Computed values

Compound & System & Theory & Result \\
\hline
gaseous Cr(CO)2⁺ & sextet, cation of: dicarbonylchromium & ωB97X-D3(BJ) & Hirshfeld charge q(Cr) 0.58 e; Hirshfeld group charge per coordinated carbonyl 0.21 e; Hirshfeld spin population on the Cr atom 4.72; Hirshfeld spin per CO 0.14 \\
gaseous CrMe⁻ & quintet, anion of: methylchromium & ωB97X-D3(BJ) & Hirshfeld charge q(Cr) -0.54 e; net Hirshfeld charge on the Me ligand -0.46 e; Hirshfeld spin population on the Cr atom 4.01; Hirshfeld spin population ρ$_s$(CH₃) -0.01 \\